Calculated properties

PBEsol on HSE06 geometries run on wurtzite AlN (space group No. 186), Si–B complex (Si(Al)–B(Al)), charge 0, spin 1/2, about C1 symmetry, nucleus: Al with 4 N at 1.88 to 1.95 Å, 3.21 Å from the atom with the most spin finished: quadrupole coupling constant C_Q(²⁷Al) = -4.12 MHz, site spin magnetisation (Voronoi-cell integration) = 0.024 electrons
DD-PBE0 on HSE06 geometries run on theta-Al₂O₃, H–Mg complex (Hᵢ–Mg(Al)), charge +1, spin 1/2, on the Al site with 6 O at a mean 1.93 Å, about C1 symmetry, nucleus: Al with 6 O at 1.87 to 1.98 Å, 1.98 Å from the atom with the most spin (remark: HSE06, which gave the structure, may spread the hole too far) finished: quadrupole coupling constant C_Q(²⁷Al) = 5.44 MHz, site spin magnetisation (Voronoi-cell integration) = -0.006 electrons